First-principles data

## outward H diffusion at Al$_3$Sc(111) (Al/Sc termination), 1.1 at./nm² of H, subsurface-to-surface migration between the most stable sites, starting depth up to 2.15 Å
r2SCAN+rVV10 on rescaled rev-vdW-DF2 geometries results
remark: not checked against measurements
overall activation energy (no ZPE): 0.03 eV

## chlorine-passivated Si(100)-2×1 surface with one chlorine atom on each dimer atom, etch step (*Si)2(*SiCl)Si• + ClF3(g) → (*Si)2(*SiCl)SiF + ClF2(g) (the dangling bond taking F from ClF3), simulation cell of 1.18 nm²
HSE06-D3(BJ)//r2SCAN+rVV10 results
remark: this method missed its lab check on barriers; a structure isn't fully relaxed; no saddle was found; other bonds change too; semilocal DFT tends to lower or remove radicals' barriers
maximum energy increase from any state to any later state along the reaction path, counting desorption: 2.54 eV

## α-cristobalite SiO$_2$(101) with an F coverage of 4.9 nm⁻², ligand transfer F* + Hacac → acac* + HF, which hands acac to a top Si atom (originally bonded to 3 O and 1 F), surface area of 1.63 nm² per cell
rev-vdW-DF2//r2SCAN+rVV10 results
remark: r2SCAN+rVV10 missed its lab check on barriers; the product has a lower form
highest overall barrier between any state and a later state, with the desorption step counted: 1.34 eV

## Si0.5Ge0.5(100)-(2×1), with one H on each dimer atom, etch step (*Si)GeH3 + H(g) → *Si• + GeH4(g) (H• breaking the last Ge-Si back bond, from the Ge side; once the site has reacted with 2 H2), at a site where one Ge atom starts bonded to H at 1.53, H at 1.53, H at 1.54, Si at 2.39 Å, 1.22 nm² cell
RPBE//r2SCAN+rVV10 results
remark: r2SCAN+rVV10 missed its lab check on barriers; no saddle was found; one random arrangement of the alloy; semilocal DFT tends to lower or remove radicals' barriers
highest overall barrier between any state and a later state, with the desorption step counted: 0.00 eV

## outward diffusion of B at the Rh(111) surface, 1.8 B atoms/nm², from its most stable site 2.15 to 4.3 Å deep to that up to 2.15 Å deep
rev-vdW-DF2 results
remark: not checked against measurements
overall activation energy (no ZPE): 2.57 eV
zero-point energy correction to the barrier: -0.01 eV
frequency prefactor evaluated at 300 °C: 7.8e+12 s⁻¹

## Ge(110), with one H on each top Ge atom, etch step (*Ge)(*GeH)2GeH + HBr(g) → (*Ge)(*GeH)2GeBr + H2(g) (HBr replacing H), 1.36 nm² cell
HSE06-D3(BJ)//r2SCAN+rVV10 results
remark: r2SCAN+rVV10 missed its lab check on barriers; includes a rearrangement after desorption
maximum energy increase from any state to any later state along the reaction path, counting desorption: 1.20 eV

## Re(0001) bearing 8.6 terrace F per nm², etch step *ReF5 + *F → ReF6(g) (the Re is an adatom, and takes F from the terrace), surface area of 1.05 nm² per cell
rev-vdW-DF2//r2SCAN+rVV10 results
remark: not checked against measurements; the open-shell product is less sure
highest overall barrier between any state and a later state, with the desorption step counted: 2.36 eV

## otherwise H-terminated diamond (111) surface, reaction H(g) + Cl* → HCl(g) (abstraction by a radical) at a surface C atom, H adsorbed on a neighbouring C atom, 0.88 nm² slab cell
RPBE//r2SCAN+rVV10 results
remark: r2SCAN+rVV10 missed its lab check on barriers; no saddle was found
energetic span δE, max(E$_j$ − E$_i$) with state j after state i, desorption included: 0.04 eV